Simulation summary

| Formula | Symmetry | Case | Functional | Remark | CBM depth below vacuum [eV] | expt. |
|---|---|---|---|---|---|---|
| CdCl₂ | R3̄m | isolated sheet, 2-layer-thick film | vdW-DF-cx | - | 3.99 | - |
| PtSnS₄ | P2/m | isolated sheet, 2-layer-thick film | DFT (PBEsol) | - | 4.94 | - |
| AlGaInAs₃ | - | film, in (010) orientation,, approximately 10 Å in thickness, {100}-oriented in the parent tetragonal frame, antimony in place of the outermost arsenic | r2SCAN meta-GGA | - | 4.11 | - |
| MgCd2ZnS4 | Cm | (010) surface, 8.0 Å film | DFT (PBEsol) | - | 3.94 | - |
| GaIn₂Se₃ | P1 | isolated sheet, 2-layer-thick film | DFT-LDA | - | 4.75 | - |
| TaNbSe3 | P21/m | (010) surface, 5.2 Å film | RPBE | - | 4.16 | - |
| LiInBr2I2 | P2/m | sheet, 2 layers | PBE+D3 | - | 5.09 | - |
| delafossite CuLaO₂(112̄0) | R3̄m | thickness t = 5.8 Å | DFT (PBE) | - | 1.57 | - |
| theta-Al₂O₃(001) | - | thickness t = 16.4 Å | DFT (PBE) | - | 3.72 | Al2O3 (amorphous): electron affinity 3 eV |
| BiSbSe₃ | - | isolated sheet | r2SCAN meta-GGA | doubtful | 4.92 | - |
| ZrSSe | R3m | sheet, 2 layers | PBE+D3(BJ) | doubtful | 5.92 | - |
| zinc blende SnC(110) | - | 8.9 Å thick hydrogen-passivated film | HSE06@PBE | - | 2.44 | - |